{"compound": "hydroxylated monoclinic HfO2(-111) slab carrying 2.3 bridging and 2.3 terminal OH groups per square nanometer", "system": "band of the bend of OH bonded to two Hf (the 2nd highest in wavenumber of 3 such; one mode per cell) at the reacting site after the step O-H* + HfBr4 → O-HfBr3* + HBr, 1.3 nm² surface cell", "method": "rev-vdW-DF2", "remark": "such values missed their lab check in r2SCAN+rVV10; the product may have lower forms", "harmonic frequency ω [cm-1]": 933}
{"compound": "MgZnO2 (space group 26, Pmc2₁) with an Al concentration of 6.6×10²⁰ cm⁻³ on Zn sites (3.12% of them)", "system": "ordered alloy supercell, periodic charge-neutral doping, pristine r2SCAN lattice constants, SOC not included", "method": "r²SCAN", "remark": "not checked against measurements", "EF − E_CBM of the pure host at equal electron concentration with a homogeneous compensating background charge [eV]": 0.754}
{"compound": "In-Ga-O in the amorphous phase (In:Ga at. ratio 2:1)", "system": "Ga atom (bonded to 4 O; 3.67 Å from the defect) at interstitial H (charge -1; as H on metal; nearest metals In at 1.7 Å, Ga at 2.6 Å, In at 2.8 Å, In at 3.0 Å and In at 3.4 Å)", "method": "LAK on r²SCAN geometries", "remark": "such values missed their lab check; a learned potential made the glass; usually not the lowest form at this charge; includes a lasting rearrangement of the glass", "⁷¹Ga QCC (C_Q) [MHz]": 25.7}
{"compound": "C2H5SH* on an otherwise adsorbate-free Nb(110) facet", "system": "adsorbed as the whole molecule, 0.81 per square nanometre", "method": "r²SCAN+rVV10", "remark": "this method missed its lab check; at best metastable, as a reacted form is lower in r2SCAN+rVV10", "adsorption energy, defined as E(adsorbate/surface) − E(surface) − E(free adsorbate) [eV]": -1.81}
{"compound": "beta-silicon nitride", "system": "Ge_Si–P_Si, total magnetic moment 0 μB for q = +1 and 1 μB for q = 0", "method": "HISS", "remark": "one charge is never the lowest (negative U); the carrier changes its orbital on the way; from an extrapolated curve; such barriers missed their lab check, and real ones can be far lower", "classical activation energy for electron capture at charge +1, from the CC diagram [eV]": 0.00}
{"compound": "amorphous Al2O3 with a surface OH density of 7.2 nm⁻²", "system": "band of the bend of OH bonded to two Al (the 2nd highest in wavenumber of 4 such; one mode per cell) at the reacting site after the step O-H* + HfCl4 → O-HfCl3* + HCl, 1.1 nm² surface cell", "method": "GGA-PBEsol", "remark": "not checked against measurements; one small patch, and a learned potential made the glass; other bonds also changed, which the equation doesn't show; the product may have lower forms", "absolute IR intensity A per cell (E-field perpendicular to the surface) [km/mol]": 29}
{"compound": "Ga-Zn-O in the amorphous phase (Ga:Zn at. ratio 5:1)", "system": "O vacancy (charge +1)", "method": "HSE06 on r²SCAN geometries", "remark": "not checked against measurements; a learned potential made the glass; such forms are almost never the stable ones; some sites may ionize in a larger cell; some sites aren't minima in HSE06", "rms width of the whole ESR spectrum from In, Ga and H hyperfine splittings (mean of 32 sites) [mT]": 98.8, "minimum standard deviation of the full EPR spectrum due to In, Ga and H hyperfine coupling among 32 sites [mT]": 41.7, "SD of the complete ESR hyperfine pattern from In, Ga and H (maximum of 32 sites) [mT]": 176.2, "1σ spread over 32 sites in the rms width of the full EPR spectrum due to In, Ga and H hyperfine splittings [mT]": 36.8}
{"compound": "[Zr(C6H5O3)(OH)(H2O)4]²⁺ in aqueous solution", "system": "pentagonal bipyramidal, singlet, ligand bound by 1 carbonyl O and 1 phenolic O; ligand, in any protonation state: maltolate", "method": "B3LYP-D4/C-PCM with no outer waters", "bond distance between Zr and the ligand's phenolic O [angstrom]": 2.101, "bond length between zirconium and the ligand's carbonyl O [angstrom]": 2.185, "Zr–O(hydroxide) bond distance [angstrom]": 1.925, "shortest Zr–O(aqua) bond length [angstrom]": 2.254, "longest Zr–OH2 bond length [angstrom]": 2.314}
{"compound": "gaseous RuO(OOH)F3", "method": "ωB97X-D3(BJ)", "electric dipole moment [D]": 2.20}
{"compound": "monoclinic zirconium oxide", "space_group": "P2_1/c", "system": "C_O–Sc_Zr, charge 0, spin 1/2, on the O site with 3 Zr at a mean 2.09 Å, about C1 symmetry, nucleus: Zr with 6 O at 2.04 to 2.34 Å and 1 C at 2.41 Å, 2.41 Å from the atom with the most spin", "method": "r²SCAN on HSE06 geometries", "remark": "this charge is never the stable one; the isotropic part lacks core polarization; in a test radical the isotropic part was over 25% off the all-electron value", "⁹¹Zr dipolar hyperfine term T (A∥ = a_iso + 2T) [MHz]": -4.16}
{"compound": "surface step Rh(CH2CHCH2)(CO)2* + O* → Rh(CH2CHCH)(CO)2* + OH* on the (100) face of rhodium", "method": "harmonic transition-state theory on optB88-vdW//rev-vdW-DF2", "remark": "the same calculation in rev-vdW-DF2 missed its lab check on barriers", "log10 of the forward rate constant in s⁻¹ at 200 °C, per site at unit coverages": 4.3, "log10 of the forward rate constant in s⁻¹ at 300 °C, per site at unit coverages": 5.8, "log10 of the forward rate constant in s⁻¹ at 400 °C, per site at unit coverages": 6.8, "log₁₀(k_−1/s⁻¹), reverse step, per site with θ = 1 for each reacting adsorbate, T = 300 °C": 3.0}
{"compound": "ordered Hf0.5Zr0.5O2", "space_group": "Pc", "system": "N_O–Sc_Hf, polar orthorhombic phase, Hf and Zr in alternate (001) planes, charge +2, on the O site with 2 Hf at 2.04 to 2.13 Å and 1 Zr at 2.17 Å, atom: O with 1 N at 1.47 Å, 1 Sc at 2.12 Å, 1 Zr at 2.31 Å and 1 Hf at 2.64 Å, 1.5 Å from the defect", "method": "PBEsol ΔSCF on r²SCAN geometries", "remark": "such values missed their lab check", "oxygen 1s core-electron binding energy minus its value at the same site in the defect-free lattice [eV]": 2.17, "O 1s core-level binding energy shift relative to the average over O sites in the perfect crystal [eV]": 1.95}
{"compound": "reaction HfCp2* → Hf(cyclo[CCHCHCHCH])(Cp)* + H* on Si-terminated HfSi(210) (axes b < c < a)", "method": "rev-vdW-DF2", "remark": "this method missed its lab check", "activation energy from the adsorbed reactant [eV]": 0.44}
{"compound": "niobium arsenide (NbAs)", "space_group": "I4_1md", "system": "substrate-free layer, 2.95 nm thick, parallel to the (001) plane, 20 atomic layers thick, inequivalent surfaces, Nb-terminated top covered by an ordered hydrogen overlayer at 8.3 atoms nm⁻²", "method": "r²SCAN", "remark": "magnetic here, unlike the bulk, perhaps spuriously; its moments are unsure; functionals differ widely on its moments; not relaxed again in its lowest spin state; another spin state competes", "largest atomic moment, m_max [μB]": 0.43, "minimum local magnetic moment (negative if antiparallel to the largest) [μB]": -0.02, "net magnetic moment per 21-atom cell (sum of atomic moments) [μB]": 0.50}
{"compound": "interfacial Ni at coincident Mo(110)/Ti(0001)", "system": "one impurity atom per 1.05 nm², near-coincidence match of 15:14 surface cells, in-plane rotation 0.4°, misfit accommodated by straining the titanium 1.4% and -0.6%", "method": "r²SCAN", "remark": "not checked against measurements; an idealized interface, with no sites tried inside the Ti; the partner has distorted; may depend strongly on the coverage", "ΔE_seg for the most stable segregation site, bulk Mo substitutional reference (negative = attractive) [eV]": -2.01}
{"compound": "clean Ru(0001)", "system": "band of the symmetric C-H stretch of CH3 bonded to N (3 modes per cell) at the reacting site after the step Ta(NMe2)5 → Ta(NMe2)4* + NMe2*, 1.0 nm² surface cell", "method": "GGA-PBEsol", "remark": "such values missed their lab check in r2SCAN+rVV10; another conformer than in r2SCAN+rVV10; the product may have lower forms", "intensity-weighted average harmonic wavenumber [cm-1]": 2839}
{"compound": "beta-Ga2O3", "space_group": "C2/m", "system": "Si on Ga's site next to Ti on Ga's site, charge +1, at a 4-fold site of Ga and a 6-fold site of Ga, Cs symmetry, local vibrational mode: the highest of 4", "method": "PBEsol at r²SCAN's lattice", "remark": "its lab check passed, but had no case like this", "harmonic frequency ω [cm-1]": 872}
{"compound": "reaction Ni(tmeda)* → Ni(CH3N(CH3)CH2CHN(CH3)CH3)* + H* on Al-terminated NiAl(100)", "system": "tmeda: tetramethylethylenediamine", "method": "r²SCAN+rVV10//rev-vdW-DF2", "remark": "the same calculation in rev-vdW-DF2 missed its lab check; the barrier may be too low, as DFT didn't follow the whole path", "activation energy from the adsorbed reactant [eV]": 1.08}
{"compound": "scandium trialuminide (Al3Sc)", "space_group": "Pm-3m", "system": "substrate-free layer, 0.71 nm thick, parallel to the (111) plane, 3-atomic-layer slab, ordered O adsorption on the top side at a coverage of 3.5 × 10¹⁴ atoms/cm², conduction along [10-1] at 300 K", "method": "RPBE on rescaled r²SCAN geometries", "remark": "not checked against measurements; for the clean film: very sensitive to the Fermi level", "ballistic conductance relative to the clean film along the same crystal direction": 1.19}
{"compound": "gaseous MnEt(CO)5", "system": "name: pentacarbonyl(ethyl)manganese", "method": "G0W0@ωB97X-D3(BJ)//ωB97X-D3(BJ)", "remark": "not checked against measurements", "ionization energy of occupied level 7, counted from the highest, degenerate levels grouped [eV]": 14.2, "ionization energy of occupied level 8, counted from the highest, degenerate levels grouped [eV]": 14.6, "ionization energy of occupied level 9, counted from the highest, degenerate levels grouped [eV]": 14.7, "ionization energy of occupied level 10, counted from the highest, degenerate levels grouped [eV]": 15.0, "ionization energy of occupied level 11, counted from the highest, degenerate levels grouped [eV]": 15.0, "ionization energy of occupied level 12, counted from the highest, degenerate levels grouped [eV]": 15.9}
{"compound": "TiN(100), initially bare, with N swapped for 3 Cl at 5.6 nm⁻²", "system": "recoil ejection of TiCl3 from the surface, center-of-mass impulse on TiCl3 along the outward normal, with its Ti atom 1.39 Å below the highest atom and 2 Ti-Cl bonds to the substrate, cell area 0.71 nm², T = 0 K", "method": "r²SCAN molecular dynamics", "remark": "not checked against measurements; may be off, as the trajectory didn't conserve energy well; the threshold for a recoil of one of its atoms alone could be quite different", "threshold energy for recoil ejection of Ti in the form of TiCl4 [eV]": 0.749}
{"compound": "cubic La2O3", "space_group": "Ia-3", "system": "N on O's site", "method": "G0W0@r²SCAN + r²SCAN relaxation energies", "remark": "r2SCAN misplaces the host's 4f levels; the host's gap may be too narrow; not converged with the cell's size; not checked against measurements", "charge-state transition level (0/1−) referenced to the VBM [eV]": 2.43}
{"compound": "clean W(110)", "system": "Ta atom (bonded to 5 N, and to 3 W of the surface) of intact adsorbed Ta(NMe2)5, adsorption density 0.88 nm⁻²", "method": "r²SCAN ΔSCF on r²SCAN+rVV10 geometries", "remark": "not checked against measurements; partly dissociated, with a bond stretched by over 18%; at best metastable, as a reacted form is lower; less sure for a transition metal in a compound", "core-level Ta 4f7/2 binding-energy shift (relative to Ta bonded to 5 N in gaseous Ta(NMe2)5, after adding the adsorbate-free surface's work function) [eV]": -0.56, "initial-state part of the Ta 4f7/2 shift (relative to Ta bonded to 5 N in gaseous Ta(NMe2)5, after adding the adsorbate-free surface's work function) [eV]": 2.12, "final-state (screening) part of the Ta 4f7/2 shift (relative to Ta bonded to 5 N in gaseous Ta(NMe2)5, after adding the adsorbate-free surface's work function) [eV]": -2.68}
{"compound": "gas-phase ion-pair formation e⁻ + ScCp2(SiH3) → ScCp(SiH3)⁺ + Cp⁻ + e⁻", "method": "ωB97M-V//ωB97X-D3(BJ)", "remark": "not checked against measurements", "thermodynamic energy threshold E_thr at 0 K [eV]": 8.70}
{"compound": "cubic calcium fluoride", "system": "point defect Se_F", "method": "HSE", "remark": "a further charge may be stable; not checked against measurements", "lowest stable charge state q [e]": -1}
{"compound": "Sn at the Σ11 (113)[1-10] symmetric tilt grain boundary in bcc Mo", "system": "substituting for Mo 3.1 Å from the boundary plane, one solute atom per 0.99 nm²", "method": "r²SCAN", "remark": "this method missed its lab check", "energy change on moving the solute from a substitutional site in bulk Mo to the segregation site [eV]": -0.53}
{"compound": "4H-silicon carbide", "space_group": "P6_3mc", "system": "Si_C–H_i, C site with quasi-cubic stacking, spin magnetic moments of 0 μB in the +1 charge state and 1 μB in the 0 charge state, with the 0 state in a metastable atomic configuration", "method": "HSE", "remark": "one charge is never the lowest (negative U); such barriers missed their lab check, and real ones can be far lower", "Marcus-theory energy barrier to electron capture, initial charge +1 [eV]": 0.03, "Eb,p (classical, CC diagram, q = 0 before capture) [eV]": 0.81, "ΔEb for h⁺ capture (Marcus), initial charge state 0 [eV]": 0.99}
{"compound": "bond-breaking step that turns adsorbed Si2H6 into adsorbed SiH3SiH2 plus hydrogen adatom on Si/Ti-terminated Ti5Si3(0001)", "method": "harmonic transition-state theory on r²SCAN+rVV10//rev-vdW-DF2", "remark": "the same calculation in rev-vdW-DF2 missed its lab check on barriers; run without spin, with rev-vdW-DF2's change with spin added; the program warned about an electronic state; the barrier may be too low, as DFT didn't follow the whole path; it probably has a faster way to split", "log10 k_fwd (s⁻¹) at 200 °C": 10.1, "log10 k_fwd (s⁻¹) at 300 °C": 10.6, "log10 k_fwd (s⁻¹) at 400 °C": 11.0, "log₁₀(k_−1/s⁻¹), reverse step, per site with θ = 1 for each reacting adsorbate, T = 300 °C": -1.5, "log10 of the reactive sticking coefficient at 300 °C": 0.0}
{"compound": "platinum at the coincidence-lattice interface of molybdenum (110) with the titanium-terminated (111) face of TiN", "system": "one solute atom per 0.98 nm², with TiN strained 0.2% and -2.7% to fit a 14:13 surface-cell match at 0.8° rotation", "method": "RPBE", "remark": "not checked against measurements; an idealized interface, with no sites tried inside the TiN", "ΔE_seg for the most stable segregation site, bulk Mo substitutional reference (negative = attractive) [eV]": -0.95}
{"compound": "the reaction Ir(C2H4)* → Ir* + C2H4* on Ir(111) precovered with 5.8 N per nm²", "system": "1.03 nm² cell", "method": "rev-vdW-DF2", "remark": "this method missed its lab check on clean surfaces' barriers; the surface itself rearranges; only an estimate, as no saddle converged", "activation energy from the adsorbed reactant [eV]": 2.08, "reverse barrier height, Eb,rev, from products at infinite separation on the surface [eV]": 1.54}
{"compound": "Cu(P(CH3)3)Cp adsorbed on Al-terminated θ-CuAl2(001) precovered with 21.9 Cu per nm²", "system": "1.83 nm² cell", "method": "r²SCAN+rVV10//rev-vdW-DF2", "remark": "the same calculation in rev-vdW-DF2 missed its lab check on clean surfaces; the layer has a lower arrangement that the search missed; the layer is metastable", "formation energy (against Cu(P(CH3)3)Cp(g)) [eV]": -3.12, "adsorption energy relative to that on the clean surface (positive = destabilized) [eV]": -1.34}
{"compound": "amorphous In-Ga-Zn oxide (In:Ga:Zn = 2:3:1)", "system": "In atom (bonded to 6 O; 2.64 Å from the defect) at interstitial H (charge +1; as a hydroxyl; nearest metals Ga at 2.5 Å, In at 2.6 Å, Ga at 2.7 Å, In at 2.9 Å and Ga at 2.9 Å)", "method": "LAK on r²SCAN geometries", "remark": "such values missed their lab check, which had only other elements; a learned potential made the glass; the sign means little, as η is near 1", "¹¹⁵In C_Q [MHz]": -345}